* bare Ru(0001) surface, reaction [C2H3O2]* + CoCp(CO)2 → [C2H3O2]Co(C5H5)(CO)* + CO (CoCp(CO)2 = dicarbonyl(cyclopentadienyl)cobalt) at a full inhibitor layer of acetic acid (bound by AcOH → C2H3O2* + ½ H2; 7.6 per nm²), 1.57 nm² cell, gas at 10 Pa: transition-state theory on rev-vdW-DF2//r²SCAN+rVV10 (remark: not checked against measurements; its electronic state is in doubt; with estimated vibrations) Arrhenius activation energy of the reaction from the adsorbed state (250 °C) 2.36 eV, log10 of the rate constant of the reaction from the adsorbed state in s⁻¹ (250 °C) -11.1, log10 of the reverse rate constant in s⁻¹ (250 °C) 9.8, log10 of the reaction probability per collision (250 °C) -25.8
* bare W(110), reaction Mo(cht)(CO)3 → C10H7MoO3* + H* (by C-H scission; Mo(cht)(CO)3 = tricarbonyl(cycloheptatriene)molybdenum) at a full inhibitor layer of butanethiol (bound by BuSH → C4H9S* + ½ H2; 6.1 per nm²), 1.48 nm² cell: rev-vdW-DF2//r²SCAN+rVV10 (remark: not checked against measurements; from a constrained structure, not a true saddle; the inhibitors move aside, over an unknown barrier) transition-state energy (relative to the separated reactants) 7.28 eV, shift of the transition-state energy by the inhibitor (inhibited less uninhibited surface, each at its best site) 12.53 eV
* clean TiN(100) surface, reaction [C2H3O2]* + Mo(CO)6 → [C2H3O2]Mo(CO)5* + CO at a full inhibitor layer of acetic acid (bound by AcOH → C2H3O2* + ½ H2; 5.6 per nm²), less one molecule per cell,, 1.78 nm² cell: optB88-vdW//r²SCAN+rVV10 (remark: not checked against measurements; other bonds change too) reaction energy (from the separated reactants to the adsorbed products) 0.07 eV
* amorphous SiO2 with 4.1 OH per nm², reaction O-H* + Ni(dmap)2 → O-Ni(dmap)* + Hdmap (Ni(dmap)2 = bis(1-dimethylamino-2-propoxo)nickel) at a full inhibitor layer of (dimethylamino)trimethylsilane (bound by SiMe3(NMe2) + H* → SiC3H9* + C2H7N; 2.8 per nm²), 1.45 nm² cell, gas at 10 Pa: transition-state theory on HSE06-D3(BJ)//r²SCAN+rVV10 (remark: not checked against measurements; crowded by its periodic images; from a constrained structure, not a true saddle; its electronic state is in doubt; one patch of a glass that a learned potential made; the slab has a lower form; with estimated vibrations) log10 of the rate constant of the reaction from the adsorbed state in s⁻¹ (250 °C) -17.4